When cubic Pt$_{2}$GaGe$_{3}$(221) surface [Pn$\bar{3}$m] is calculated with DFT-r2SCAN, the surface energy is 0.89 J/m². We ran r2SCAN+rVV10 on rhombohedral Th$_{2}$GeC(10$\bar{1}$1) surface [R$\bar{3}$m] and found that its surface energy is 1.42 J/m².